Simulation summary

LiSrP (Pnma, #62) by r2SCAN → bulk modulus 45 GPa
Mg2MoO5 (C2/m, #12) by r2SCAN → ΔEf -2.6 eV/atom
Zn3Mo2O9 (P2_1/m, #11) by r2SCAN → calculated Eg 3.3 eV
MgHg3O4 (C2/m, #12) by r2SCAN+rVV10 → D_calc 10.02 g cm⁻³, energy relative to the most stable decomposition products 58 meV atom⁻¹, E_coh per atom 2.96 eV/atom
TiMoSi2 (Pmc21) by r2SCAN → ΔEf -0.6 eV/atom
Ag2InSbO6 (Imma, #74) by r2SCAN+rVV10 → V/N 13 A^3/atom
AlMo3O6 (P-1, #2) by r2SCAN → magnetization M 0.0 μ_B/atom
SnN2O6 (P2_1, #4) by r2SCAN+rVV10 → V/N 12 A^3/atom
AgCu2AsO4 (P-1, #2) by r2SCAN+rVV10 → D_calc 6.24 g cm⁻³, energy relative to the most stable decomposition products 57 meV atom⁻¹, E_coh per atom 4.09 eV/atom, N(EF) 0.10 per eV per atom
NbCrP3 (P2_1/m, #11), spin-restricted by r2SCAN+rVV10 → ΔEf -0.6 eV/atom
TiCoPd2 (P4/mmm, #123) by r2SCAN → ΔEf -0.5 eV/atom
CdNiO2 (Fd-3m, #227) by r2SCAN+U → bulk modulus 176 GPa